Calculated properties

MgLa₂TiO₆ (space group C2/m), ε_[001] = +2.4%, uniaxial by DFT-PBEsol → total energy per atom referenced to zero strain 5.619 meV per atom, uniaxial stress (tension positive) 6.307 GPa
InAl₂P₂As (space group I-4m2), -4.5% biaxial strain parallel to (110), zero out-of-plane strain by GFN1-xTB (tight binding) → total energy per atom referenced to zero strain 48.63 meV per atom, average in-plane stress (σ_xx + σ_yy)/2 (tensile > 0) -8.416 GPa
ScAlN₂ (space group Pmc2₁), ε_[010] = +1.5%, uniaxial by PET-MAD-S 1.6 (machine-learned potential) (remark: doubtful: it relaxed to a cell whose proportions differ from the given one's by over 8%) → total energy per atom referenced to zero strain 1.162 meV per atom, uniaxial stress (tension positive) 1.810 GPa
HfPdNi₂Ge₂ (space group P4mm), under biaxial strain of +1% in the (001) plane by DFT-PBEsol → total energy per atom referenced to zero strain 0.982 meV per atom, average in-plane stress (σ_xx + σ_yy)/2 (tensile > 0) 1.253 GPa